Computed values

Calculations on hcp silver (shear strain of +0.75% between the [11-20] and [0001] directions) with SCC-DFTB (tight binding) yield a lowest zone-center optical phonon frequency (negative if imaginary) of 39.53 cm^-1.